Cs2MnAuCl6 (I4/mmm, #139) / r2SCAN+U+rVV10 / site moments (Mn): 4.24 μB / site moments (Au): -0.36 μB